Within PBEsol, SnTaV2 (#63) (remark: without LO-TO splitting) is found to have a highest zone-center phonon frequency of 287 cm-1.
M'-YTaO4 (P2/c) (-2% biaxial strain in the (100) plane) was studied in r2SCAN (remark: without LO-TO splitting), where its highest zone-center phonon frequency equals 821 cm-1. Experimentally, unstrained YTaO4 (M' (modified monoclinic), P2/c) has a highest zone-centre phonon of 818 cm⁻¹ (powder, Raman-active modes only, Raman spectroscopy).
HMgNa2Sb (#123) was studied in vdW-DF2 (remark: without LO-TO splitting), where its highest zone-center phonon frequency equals 854 cm-1.
Within PBEsol, CdHg3Se2Te2 (#35) (remark: without LO-TO splitting) is found to have a highest zone-center phonon frequency of 171 cm-1.